Task: estimate the BEEF-vdW on rev-vdW-DF2 geometries result for an ordered monolayer of the carboxylic acid C13H26O2 (R-COOH → RCOO* + ½ H2, R = dodecyl) on unmodified rhenium (0001) (surface density 3.81 molecules per nm², 1 in each cell) (remark: this kind of calculation missed its lab check; such changes were mostly too negative).
Answer: change in work function on coating -1.54 eV

Task: estimate the r2SCAN+rVV10 result for the reaction N-SiH2(NEt2)* + NH2 → N-SiH(NH2)(NEt2)* + H (ligand's substitution by a radical; following N-H* + SiH2(NEt2)2 → N-SiH2(NEt2)* + HNEt2; the grafted Si is bonded to one NH of the surface) on β-Si3N4(0001) with 6.0 surface NH2 and 6.0 surface NH species per square nanometre (surface cell area 1.50 nm²) (remark: not checked against measurements; a barrierless path may exist; a higher saddle may lie on the way; a lower path may exist).
Answer: transition-state energy (relative to the separated reactants) -0.02 eV and reverse barrier (from the adsorbed products) 0.85 eV

Q: What does rev-vdW-DF2 give for an ordered monolayer of the amine C4H11N (R-NH2 → RNH2*, R = butyl) on unpassivated tetragonal W2N(001) slab with the β-Mo2N structure (surface density 5.46 molecules per nm², 1 in each cell) (remark: not checked against measurements; the uncoated surface has a lower, rebuilt form)?
A: The reaction energy per molecule (from the uncoated surface and the gas, negative if favourable) is -1.55 eV and the reaction energy per area (from the uncoated surface and the gas, negative if favourable) is -8.5 eV/nm².

Task: estimate the r2SCAN-D4/SMD//B3LYP-D4 result for aqueous-phase Hf–O bond scission in the cluster model Hf(OH)3–OY(OH)2(H2O) of doped or mixed HfO2, etchant H2O2 with its O–O bond unbroken (3 additional explicit H₂O, etchant at 1 mol L⁻¹, path starting with binding of the new group at the metal center) (remark: this method missed its lab check; the metal has fewer neighbors than in many solids, so may react far more easily than its film; the metal may hold too few waters; ωB97M-V's barriers on metals are below measured ones; forms with a further bridge, which can be much lower, were left out).
Answer: Gibbs energy barrier at 25 °C (largest rise from the reactants or any minimum reached first) 57.5 kJ/mol and log10 of the Eyring rate per bond in s⁻¹ (25 °C, 1 mol/L of etchant) 2.7